First-principles data

compound & symmetry & case & method & remark & result \\
\hline
monoclinic HfO2 & P21/c & F on O's site next to Sr on Hf's site, charge 0, spin 1/2, on the O site with 3 Hf at a mean 2.08 Å, about C1 symmetry, nucleus: Hf with 7 O at 2.04 to 2.23 Å, 3.08 Å from the atom with the most spin & DD-PBE0 on HSE06 geometries & this charge is never the stable one; the isotropic part lacks core polarization & isotropic hyperfine coupling constant of ¹⁷⁷Hf -6.72 MHz; axial part (A∥ − A$_{iso}$)/2 of the ¹⁷⁷Hf hyperfine tensor -0.30 MHz \\
In-Ga-O in the amorphous phase (In:Ga at. ratio 3:1) & - & O atom (bonded to 2 In; to 3 In without the defect; 1.59 Å from the defect) at interstitial H (charge -1; as a hydroxyl; nearest metals In at 2.6 Å, In at 2.6 Å, In at 2.9 Å, In at 3.2 Å and In at 3.5 Å) & r2SCAN & such values missed their lab check; a learned potential made the glass; metals trap two of the electrons, and in HSE06 such forms are almost never as stable as charge +1; the sign means little, as η is near 1 & ¹⁷O C_Q 3.36 MHz; electric field gradient asymmetry parameter 0.92 \\
the reaction SiClN(CH3)2* → SiN(CH3)2* + Cl* on Si-terminated HfSi(210) (axes b < c < a) & - & - & RPBE//rev-vdW-DF2 & - & activation energy from the adsorbed reactant 0.26 eV \\
2H-WS2 & P63/mmc & vacancy of W, net spin 1 μB at charge -1 and 2 μB at charge -2 & HISS & the spin is unsure; an unsure charge correction; such values missed their lab check & lattice relaxation energy in charge state -1, starting from the relaxed structure of charge state -2 0.07 eV; Huang–Rhys factor on the q = -1 potential energy surface, starting from the q = -2 structure 3.4; effective mode energy in charge state -1, one-dimensional -1/-2 configuration coordinate 20 meV; lattice relaxation energy in charge state -2, starting from the relaxed structure of charge state -1 0.06 eV; Huang–Rhys factor on the q = -2 potential energy surface, starting from the q = -1 structure 3.4; effective mode energy in charge state -2, one-dimensional -1/-2 configuration coordinate 18 meV \\
reaction Co(iPr-dad)2* → Co(CH3CH(CH3)NCHCNCH(CH3)CH3)(iPr-dad)* + H* on Si-terminated CoSi2(111) precovered with 0.7 iPr-dad per nm² & - & 1.49 nm² cell, iPr-dad: 1,4-diisopropyl-1,4-diazabutadiene & RPBE//rev-vdW-DF2 & the reactant is unbound in this method, so this means little & activation energy from the adsorbed reactant 1.89 eV \\
Ru(0001), with a quarter layer of O in hcp hollows (2×2) & - & surface O atom (bonded to 3 Ru, and to Hf of the adsorbate; 0.1 Å above the adsorbate-free surface's top heavy atom) beside intact adsorbed Hf(NEt2)4, coverage 0.57 per nm² & r2SCAN+rVV10 & - & minimum O–Ru bond length 2.07 Å; maximum O–Ru bond length 2.08 Å; d(O–Hf_ads) 2.28 Å \\
cyclo[CCHCH$_2$CH$_2$CHCHCHCH]* → cyclo[CCHCH$_2$CHCHCHCHCH]* + H* on Al/Cu-terminated θ-CuAl$_2$(101) & - & - & harmonic transition-state theory on rev-vdW-DF2 & this method missed its lab check on barriers; the barrier may be too low, as DFT didn't follow the whole path & log10 k$_f$(200 °C) in s⁻¹ 0.8; log10 k$_f$(300 °C) in s⁻¹ 3.0; log10 k$_f$(400 °C) in s⁻¹ 4.6; log10 of the reverse rate coefficient in s⁻¹ per surface site at 300 °C, for unit coverages of the reacting species 3.6 \\
zincblende gallium(III) arsenide & F$\bar{4}$3m, cubic & tellurium-vacancy pair (TeAs–VGa), charge 0, spin 1, about C3v symmetry, nucleus: Ga with 4 As at 2.45 to 2.46 Å, 4.85 Å from the atom with the most spin, mean of 3 alike & DD-PBE0 on HSE06 geometries & the ground state is unsure; probably depends on the cell's size & net spin within the atom's Voronoi cell 0.000 electrons \\